DFT results

* C dangling bond back-bonded to three Si atoms near the interface of SiO2 on the polar faces of 4H-SiC (model 3), 0.8 Å into the 4H-SiC from interface 2, the C face, (000-1), of 4H-SiC against SiO2, total charge +1, reaction: C-H + H on an anion → bare C + H2: DFT (r2SCAN) (remark: one path at one site in one model; the same calculation in HSE06 missed its lab check) forward barrier 2.18 eV